Calculated properties

r2SCAN predicts that an O atom (neighbours Ga at 1.82 Å (which has 4 O), Zn at 1.97 Å (4 O), Zn at 2.03 Å (4 O); H at 2.29 Å; 2.29 Å from the defect) at an O vacancy holding one H (charge -1; as H on metal; the missing O was bonded to 3 In; nearest metals In at 1.6 Å, In at 1.9 Å, In at 2.1 Å, Zn at 3.0 Å and Zn at 3.3 Å) in low-density amorphous InGaZnO$_{4}$ (4.75 g/cm³) (remark: not checked against measurements; a learned potential made the glass; it may ionize in a larger cell; metals trap two of the electrons, and in HSE06 such forms are almost never as stable as charge +1; without the cell's charged background, about 0.2 eV higher per unit of positive charge; with the core hole its sign may differ) has an O 1s binding energy shift in the initial-state approximation, relative to the O mean in the pristine film of -0.48 eV and an O 1s BE shift (initial state only, same atom, defective minus pristine) of -0.93 eV. r2SCAN predicts that an O atom (neighbours Ga at 2.02 Å (which has 5 O), In at 2.07 Å (5 O), In at 2.11 Å (5 O), Ga at 2.20 Å (5 O); 2.73 Å from the defect) at an O vacancy (charge 0; the missing O was bonded to 2 In and 2 Ga; nearest metals Ga at 1.5 Å, In at 1.9 Å, In at 2.3 Å, Ga at 2.5 Å and Ga at 3.4 Å) in amorphous indium gallium oxide with an atomic In:Ga ratio of 1:2 (remark: not checked against measurements; a learned potential made the glass; with the core hole its sign may differ) has an O 1s binding energy shift in the initial-state approximation, relative to the O mean in the pristine film of -0.17 eV and an O 1s BE shift (initial state only, same atom, defective minus pristine) of 0.28 eV. r2SCAN gives an O atom (bonded to 4 In; 3.08 Å from the defect) at an O vacancy (charge 0; the missing O was bonded to 3 In; nearest metals In at 1.7 Å, In at 2.0 Å, In at 2.6 Å, In at 3.8 Å and In at 3.8 Å) in amorphous In2O3 (remark: not checked against measurements; a learned potential made the glass; it may ionize in a larger cell; with the core hole its sign may differ) an O 1s binding energy shift in the initial-state approximation, relative to the O mean in the pristine film of 0.20 eV and an O 1s BE shift (initial state only, same atom, defective minus pristine) of -0.06 eV. r2SCAN predicts that an O atom (bonded to 3 Ga; 2.68 Å from the defect) at an O vacancy (charge 0; the missing O was bonded to 2 Ga and 1 Zn; nearest metals Zn at 1.6 Å, Ga at 1.6 Å, Ga at 1.6 Å, Ga at 3.1 Å and Ga at 3.3 Å) in In-Ga-Zn oxide (amorphous, 1:2:1 metal atomic ratio) (remark: not checked against measurements; a learned potential made the glass; with the core hole its sign may differ) has an O 1s binding energy shift in the initial-state approximation, relative to the O mean in the pristine film of -0.19 eV and an O 1s BE shift (initial state only, same atom, defective minus pristine) of 0.03 eV. r2SCAN gives an O atom (bonded to 4 In; to 3 In without the defect; 2.47 Å from the defect) at interstitial H (charge -1; as H on metal; nearest metals In at 1.8 Å, In at 2.0 Å, Ga at 2.4 Å, In at 2.9 Å and In at 3.5 Å) in amorphous indium gallium oxide with an atomic In:Ga ratio of 3:1 (remark: not checked against measurements; a learned potential made the glass; usually not the lowest form at this charge; includes a lasting rearrangement of the glass; without the cell's charged background, about 0.2 eV higher per unit of positive charge; with the core hole its sign may differ) an O 1s binding energy shift in the initial-state approximation, relative to the O mean in the pristine film of 0.10 eV and an O 1s BE shift (initial state only, same atom, defective minus pristine) of -0.01 eV. r2SCAN predicts that an O atom (bonded to 3 Ga; 2.58 Å from the defect) at interstitial H (charge -1; as H on metal; nearest metals Ga at 1.7 Å, Ga at 1.8 Å, Ga at 2.6 Å, Ga at 3.2 Å and Ga at 3.4 Å) in amorphous Ga$_{2}$O$_{3}$ (remark: not checked against measurements; a learned potential made the glass; usually not the lowest form at this charge; without the cell's charged background, about 0.2 eV higher per unit of positive charge; with the core hole its sign may differ) has an O 1s binding energy shift in the initial-state approximation, relative to the O mean in the pristine film of -0.48 eV and an O 1s BE shift (initial state only, same atom, defective minus pristine) of -0.05 eV. r2SCAN predicts that an O atom (bonded to 1 Ga and 2 Zn; 3.20 Å from the defect) at an O vacancy (charge 0; the missing O was bonded to 1 In, 1 Ga and 2 Zn; nearest metals Ga at 1.7 Å, Zn at 1.7 Å, In at 1.8 Å, Zn at 2.3 Å and In at 3.4 Å) in amorphous In-Ga-Zn oxide (In:Ga:Zn = 1:1:2) (remark: not checked against measurements; a learned potential made the glass; with the core hole its sign may differ) has an O 1s binding energy shift in the initial-state approximation, relative to the O mean in the pristine film of -0.48 eV and an O 1s BE shift (initial state only, same atom, defective minus pristine) of -0.13 eV. r2SCAN gives an O atom (bonded to 2 In and 1 Zn; 2.93 Å from the defect) at an O vacancy (charge +2; the missing O was bonded to 3 In and 1 Zn; nearest metals In at 2.3 Å, Zn at 2.5 Å, In at 2.7 Å, In at 3.2 Å and In at 3.3 Å) in amorphous indium zinc oxide with an atomic In:Zn ratio of 1:2 (remark: not checked against measurements; a learned potential made the glass; without the cell's charged background, about 0.2 eV higher per unit of positive charge; with the core hole its sign may differ) an O 1s binding energy shift in the initial-state approximation, relative to the O mean in the pristine film of -0.35 eV and an O 1s BE shift (initial state only, same atom, defective minus pristine) of 0.24 eV. r2SCAN predicts that an O atom (bonded to 1 In and 2 Ga; 3.32 Å from the defect) at an O vacancy (charge 0; the missing O was bonded to 3 In and 1 Ga; nearest metals In at 1.4 Å, Ga at 2.1 Å, In at 2.3 Å, In at 2.6 Å and Zn at 3.3 Å) in In-Ga-Zn oxide (amorphous, 3:2:1 metal atomic ratio) (remark: not checked against measurements; a learned potential made the glass; it may ionize in a larger cell; with the core hole its sign may differ) has an O 1s binding energy shift in the initial-state approximation, relative to the O mean in the pristine film of 0.31 eV and an O 1s BE shift (initial state only, same atom, defective minus pristine) of -0.09 eV. r2SCAN predicts that an O atom (bonded to 1 In and 3 Zn; 3.68 Å from the defect) at an O vacancy (charge +2; the missing O was bonded to 3 In; nearest metals In at 2.3 Å, In at 2.5 Å, In at 3.0 Å, In at 3.2 Å and In at 3.3 Å) in In-Ga-Zn oxide (amorphous, 5:1:6 metal atomic ratio) (remark: not checked against measurements; a learned potential made the glass; includes a lasting rearrangement of the glass; without the cell's charged background, about 0.2 eV higher per unit of positive charge; with the core hole its sign may differ) has an O 1s binding energy shift in the initial-state approximation, relative to the O mean in the pristine film of 0.45 eV and an O 1s BE shift (initial state only, same atom, defective minus pristine) of -0.04 eV. r2SCAN gives an O atom (bonded to 3 In; 2.85 Å from the defect) at an O vacancy (charge 0; the missing O was bonded to 1 In and 2 Ga; nearest metals Ga at 2.0 Å, In at 2.1 Å, Ga at 2.3 Å, In at 2.4 Å and In at 3.2 Å) in amorphous indium gallium oxide with an atomic In:Ga ratio of 2:1 (remark: not checked against measurements; a learned potential made the glass; with the core hole its sign may differ) an O 1s binding energy shift in the initial-state approximation, relative to the O mean in the pristine film of -0.25 eV and an O 1s BE shift (initial state only, same atom, defective minus pristine) of 0.16 eV. r2SCAN gives an O atom (neighbours Ga at 1.83 Å (which has 4 O), Ga at 1.83 Å (4 O), Zn at 2.05 Å (5 O)) in amorphous gallium zinc oxide with an atomic Ga:Zn ratio of 1:1 (no defects, quench #1) (remark: not checked against measurements; a learned potential made the glass) an O 1s binding energy shift in the initial-state approximation, relative to the O mean in the pristine film of -0.05 eV. r2SCAN predicts that an O atom (bonded to 2 In and 2 Zn; 3.03 Å from the defect) at an O vacancy (charge 0; the missing O was bonded to 4 In; nearest metals In at 1.8 Å, In at 2.0 Å, In at 2.8 Å, In at 2.8 Å and In at 3.7 Å) in amorphous indium zinc oxide with an atomic In:Zn ratio of 5:1 (remark: not checked against measurements; a learned potential made the glass; the structure isn't a minimum in HSE06; it may ionize in a larger cell; includes a lasting rearrangement of the glass; with the core hole its sign may differ) has an O 1s binding energy shift in the initial-state approximation, relative to the O mean in the pristine film of -0.13 eV and an O 1s BE shift (initial state only, same atom, defective minus pristine) of -0.19 eV. r2SCAN gives an O atom (bonded to 2 Ga and 1 Zn; 3.31 Å from the defect) at an O vacancy holding two H (charge +2; as one H on metal and a hydroxyl; the missing O was bonded to 1 Ga and 3 Zn; nearest metals Ga at 1.7 Å, Zn at 2.1 Å, Zn at 2.2 Å, Zn at 2.7 Å and Ga at 3.0 Å) in In-Ga-Zn oxide (amorphous, 1:3:2 metal atomic ratio) (remark: not checked against measurements; a learned potential made the glass; includes a lasting rearrangement of the glass; without the cell's charged background, about 0.2 eV higher per unit of positive charge; with the core hole its sign may differ) an O 1s binding energy shift in the initial-state approximation, relative to the O mean in the pristine film of -0.54 eV and an O 1s BE shift (initial state only, same atom, defective minus pristine) of -0.09 eV. r2SCAN predicts that an O atom (bonded to 2 In and 1 Ga; 2.66 Å from the defect) at an O vacancy (charge 0; the missing O was bonded to 1 In and 2 Ga; nearest metals Ga at 1.3 Å, Ga at 1.6 Å, In at 2.2 Å, In at 3.4 Å and Ga at 3.4 Å) in In-Ga-Zn oxide (amorphous, 1:4:1 metal atomic ratio) (remark: not checked against measurements; a learned potential made the glass; with the core hole its sign may differ) has an O 1s binding energy shift in the initial-state approximation, relative to the O mean in the pristine film of -0.30 eV and an O 1s BE shift (initial state only, same atom, defective minus pristine) of 0.36 eV. r2SCAN predicts that an O atom (bonded to 2 In and 2 Zn; 3.06 Å from the defect) at an O vacancy (charge 0; the missing O was bonded to 1 In, 1 Ga and 1 Zn; nearest metals Ga at 1.5 Å, In at 1.7 Å, Zn at 2.0 Å, Ga at 3.1 Å and Zn at 3.5 Å) in amorphous In-Ga-Zn oxide (In:Ga:Zn = 2:1:1) (remark: not checked against measurements; a learned potential made the glass; with the core hole its sign may differ) has an O 1s binding energy shift in the initial-state approximation, relative to the O mean in the pristine film of 0.27 eV and an O 1s BE shift (initial state only, same atom, defective minus pristine) of -0.11 eV. r2SCAN predicts that an O atom (bonded to 1 In and 3 Zn; 3.98 Å from the defect) at an O vacancy holding two H (charge 0; as two H on metals; the missing O was bonded to 1 In and 2 Zn; nearest metals Zn at 2.2 Å, In at 2.2 Å, Zn at 2.4 Å, In at 2.9 Å and Zn at 3.2 Å) in In-Ga-Zn oxide (amorphous, 2:1:3 metal atomic ratio) (remark: not checked against measurements; a learned potential made the glass; with the core hole its sign may differ) has an O 1s binding energy shift in the initial-state approximation, relative to the O mean in the pristine film of 0.15 eV and an O 1s BE shift (initial state only, same atom, defective minus pristine) of 0.05 eV. r2SCAN predicts that an O atom (bonded to 2 In and 2 Zn; 2.93 Å from the defect) at interstitial H (charge -1; as a hydroxyl; nearest metals Zn at 2.3 Å, Zn at 2.3 Å, Zn at 2.6 Å, Zn at 2.7 Å and Zn at 2.9 Å) in amorphous indium zinc oxide with an atomic In:Zn ratio of 1:5 (remark: not checked against measurements; a learned potential made the glass; it may ionize in a larger cell; metals trap two of the electrons, and in HSE06 such forms are almost never as stable as charge +1; without the cell's charged background, about 0.2 eV higher per unit of positive charge; with the core hole its sign may differ) has an O 1s binding energy shift in the initial-state approximation, relative to the O mean in the pristine film of -0.01 eV and an O 1s BE shift (initial state only, same atom, defective minus pristine) of 0.02 eV. r2SCAN predicts that an O atom (bonded to 4 Zn; 3.25 Å from the defect) at interstitial H (charge -1; as a hydroxyl; nearest metals Zn at 2.4 Å, Zn at 2.4 Å, Zn at 2.6 Å, Zn at 2.6 Å and Zn at 3.3 Å) in amorphous Ga-Zn oxide (Ga:Zn = 1:5) (remark: not checked against measurements; a learned potential made the glass; it may ionize in a larger cell; metals trap two of the electrons, and in HSE06 such forms are almost never as stable as charge +1; includes a lasting rearrangement of the glass; without the cell's charged background, about 0.2 eV higher per unit of positive charge; with the core hole its sign may differ) has an O 1s binding energy shift in the initial-state approximation, relative to the O mean in the pristine film of -0.34 eV and an O 1s BE shift (initial state only, same atom, defective minus pristine) of -0.43 eV. r2SCAN gives an O atom (bonded to 2 In and 2 Ga; 3.86 Å from the defect) at interstitial H (charge +1; as a hydroxyl; nearest metals In at 2.6 Å, In at 2.7 Å, In at 2.7 Å, In at 3.0 Å and Ga at 3.0 Å) in amorphous indium gallium oxide with an atomic In:Ga ratio of 1:1 (remark: not checked against measurements; a learned potential made the glass; includes a lasting rearrangement of the glass; without the cell's charged background, about 0.2 eV higher per unit of positive charge; with the core hole its sign may differ) an O 1s binding energy shift in the initial-state approximation, relative to the O mean in the pristine film of 0.09 eV and an O 1s BE shift (initial state only, same atom, defective minus pristine) of -0.05 eV. r2SCAN predicts that an O atom (bonded to 4 Zn; 2.72 Å from the defect) at interstitial H (charge -1; as H on metal; nearest metals Zn at 1.7 Å, Zn at 1.7 Å, Zn at 2.6 Å, Zn at 2.6 Å and Zn at 2.7 Å) in amorphous In-Zn oxide (In:Zn = 1:3) (remark: not checked against measurements; a learned potential made the glass; usually not the lowest form at this charge; without the cell's charged background, about 0.2 eV higher per unit of positive charge; with the core hole its sign may differ) has an O 1s binding energy shift in the initial-state approximation, relative to the O mean in the pristine film of 0.12 eV and an O 1s BE shift (initial state only, same atom, defective minus pristine) of -0.02 eV. r2SCAN gives an O atom (neighbours In at 2.03 Å (which has 5 O), In at 2.07 Å (6 O), In at 2.14 Å (6 O); 3.11 Å from the defect) at an O vacancy holding one H (charge +1; as H on metal; the missing O was bonded to 3 In and 1 Zn; nearest metals In at 2.0 Å, In at 2.3 Å, In at 2.5 Å, Zn at 2.6 Å and Zn at 2.6 Å) in amorphous indium zinc oxide with an atomic In:Zn ratio of 1:1 (remark: not checked against measurements; a learned potential made the glass; without the cell's charged background, about 0.2 eV higher per unit of positive charge; with the core hole its sign may differ) an O 1s binding energy shift in the initial-state approximation, relative to the O mean in the pristine film of -0.34 eV and an O 1s BE shift (initial state only, same atom, defective minus pristine) of -0.46 eV. r2SCAN gives an O atom (bonded to 1 Ga and 3 Zn; 3.53 Å from the defect) at interstitial H (charge -1; as H on metal; nearest metals Zn at 1.7 Å, Zn at 1.8 Å, Zn at 2.4 Å, Zn at 2.6 Å and Zn at 2.6 Å) in In-Ga-Zn oxide (amorphous, 1:1:4 metal atomic ratio) (remark: not checked against measurements; a learned potential made the glass; usually not the lowest form at this charge; without the cell's charged background, about 0.2 eV higher per unit of positive charge; with the core hole its sign may differ) an O 1s binding energy shift in the initial-state approximation, relative to the O mean in the pristine film of 0.24 eV and an O 1s BE shift (initial state only, same atom, defective minus pristine) of -0.03 eV. r2SCAN gives an O atom (neighbours Zn at 2.00 Å (which has 4 O), In at 2.10 Å (5 O), In at 2.16 Å (6 O), In at 2.53 Å (6 O)) in amorphous In-Ga-Zn oxide (In:Ga:Zn = 3:1:1) (defect-free, quenched sample 4) (remark: not checked against measurements; a learned potential made the glass) an O 1s binding energy shift in the initial-state approximation, relative to the O mean in the pristine film of -0.01 eV. r2SCAN gives an O atom (bonded to 1 In and 3 Zn; 3.74 Å from the defect) at an O vacancy holding two H (charge +2; as one H on metal and a hydroxyl; the missing O was bonded to 2 In and 1 Ga; nearest metals In at 2.1 Å, In at 2.4 Å, Ga at 2.4 Å, Ga at 3.2 Å and Zn at 3.5 Å) in In-Ga-Zn oxide (amorphous, 3:1:2 metal atomic ratio) (remark: not checked against measurements; a learned potential made the glass; without the cell's charged background, about 0.2 eV higher per unit of positive charge; with the core hole its sign may differ) an O 1s binding energy shift in the initial-state approximation, relative to the O mean in the pristine film of 0.17 eV and an O 1s BE shift (initial state only, same atom, defective minus pristine) of 0.19 eV. r2SCAN gives an O atom (bonded to 2 In and 2 Zn; to 3 In and 2 Zn without the defect; 2.70 Å from the defect) at an O vacancy holding two H (charge 0; as two H on metals; the missing O was bonded to 3 In and 1 Zn; nearest metals In at 2.0 Å, In at 2.5 Å, Zn at 2.5 Å, In at 2.7 Å and In at 2.8 Å) in In-Ga-Zn oxide (amorphous, 5:1:3 metal atomic ratio) (remark: not checked against measurements; a learned potential made the glass; includes a lasting rearrangement of the glass; with the core hole its sign may differ) an O 1s binding energy shift in the initial-state approximation, relative to the O mean in the pristine film of 0.21 eV and an O 1s BE shift (initial state only, same atom, defective minus pristine) of 0.38 eV. r2SCAN predicts that an O atom (bonded to 2 In and 1 Ga; 3.08 Å from the defect) at an O vacancy holding one H (charge -1; as H on metal; the missing O was bonded to 3 In; nearest metals Ga at 1.6 Å, In at 2.1 Å, In at 2.1 Å, In at 2.2 Å and In at 3.9 Å) in In-Ga-Zn oxide (amorphous, 10:1:1 metal atomic ratio) (remark: not checked against measurements; a learned potential made the glass; it may ionize in a larger cell; metals trap two of the electrons, and in HSE06 such forms are almost never as stable as charge +1; without the cell's charged background, about 0.2 eV higher per unit of positive charge; with the core hole its sign may differ) has an O 1s binding energy shift in the initial-state approximation, relative to the O mean in the pristine film of 0.42 eV and an O 1s BE shift (initial state only, same atom, defective minus pristine) of 0.17 eV. r2SCAN predicts that an O atom (bonded to 2 In and 2 Zn; 2.79 Å from the defect) at interstitial H (charge -1; as H on metal; nearest metals Zn at 1.6 Å, Zn at 1.7 Å, In at 3.0 Å, Zn at 3.3 Å and In at 3.4 Å) in amorphous indium zinc oxide with an atomic In:Zn ratio of 2:1 (remark: not checked against measurements; a learned potential made the glass; usually not the lowest form at this charge; without the cell's charged background, about 0.2 eV higher per unit of positive charge; with the core hole its sign may differ) has an O 1s binding energy shift in the initial-state approximation, relative to the O mean in the pristine film of 0.10 eV and an O 1s BE shift (initial state only, same atom, defective minus pristine) of -0.10 eV.